Calculated properties

According to B1WC, MnO (space group Cm) (under an applied pressure of 8 GPa) has a theoretical Eg of 1.62 eV. Experimentally, MnO (Fm-3m) at ambient pressure has a band gap of 3.6 eV (298 K).